DFT results

Ni on a Ru site at the Σ9 (221)[1-10] symmetric tilt grain boundary of CsCl-structured RuAl, areal solute density 1/0.80 nm⁻²
functional: RPBE
remark: not checked against measurements
min E_seg vs. substitutional solute in bulk RuAl (E_seg < 0: segregation favored): -0.01 eV